[DFT (r2SCAN)] Rb2HgTe [Fm-3m]: atomic volume = 40 Å³/atom